Calculated properties

## C24H28N2 [P-1]
r2SCAN+rVV10 results
electron DOS mass mde: 2.4 m_0
conduction-band effective DOS at 300 K: 9.3e+19 cm⁻³
ΔE to next CB: 1.44 eV
hole effective mass mp*: 3.4 m_0
density of states effective mass of holes: 5.2 m_0
valence-band effective DOS at 300 K: 2.9e+20 cm⁻³